Formula  Space group  Case  Functional  Remark  Energy relative to the P3m1 ordering with 33% unlike pairs [meV per atom]
AlGaN2  P3m1  P3m1 chemical order, 17% hetero-pairs  LDA  doubtful: it includes the strain energy of another functional's geometry  -0.442
AlGa2N3  P63mc  -  revPBE  doubtful: it includes the strain energy of another functional's geometry  -0.001
BiNaSeTe  P3m1  P3m1 chemical order, 67% hetero-pairs  PBE  -  -19.00
MgO3Zn2  P3m1  P3m1 chemical order, 17% hetero-pairs  rigid-ion Morse (force field)  -  0.159
As3GaIn2  P63mc  -  PBE0  doubtful: it includes the strain energy of another functional's geometry  0.111
MgO2Zn  P3m1  P3m1 chemical order, 17% hetero-pairs  PBEsol  -  2.130
Cd2SSe  P3m1  P3m1 chemical order, 17% hetero-pairs  PW91  doubtful: it includes the strain energy of another functional's geometry  -0.486
HgTe2Zn  R3m  -  PET-MAD-S 1.6+D3(BJ) (machine-learned potential)  -  -0.799
Cd3Se2Te  P3m1  P3m1 chemical order, 17% hetero-pairs  PET-OMat-S (machine-learned potential)  -  -0.537
AlGaInP3  P3m1  P3m1 chemical order, 50% hetero-pairs  GFN1-xTB (tight binding)  -  -4.167
Ga2AlP3  P3m1  P3m1 order with 17% unlike pairs  r2SCAN  doubtful: it includes the strain energy of another functional's geometry  -0.741
AsGa2P  P3m1  P3m1 chemical order, 17% hetero-pairs  LDA  -  -0.062